Computed values

bare Si(100), with buckled dimers (p(2×2)) versus amorphous Si3N4 with 4.3 NH2 and 4.3 NH per nm², initial uptake of SiH4 with no inhibitor, partial pressure of the precursor: 10 Pa by transition-state theory on HSE06-D3(BJ)//r2SCAN+rVV10 (no better than guessing on published processes) (remark: r2SCAN+rVV10 missed its lab check on sticking probabilities; first steps on ideal surfaces, not a film's selectivity; one patch of a glass that a learned potential made; the slab has a lower form; this approach missed its lab check on selectivity; uptake on Si3N4 may be too low) → log10 of the uptake rate on bare Si over that on Si3N4 (400 °C) 10.3, log10 of the uptake rate on bare Si over that on Si3N4 (500 °C) 9.1, log10 of the uptake rate on bare Si over that on Si3N4 (600 °C) 7.3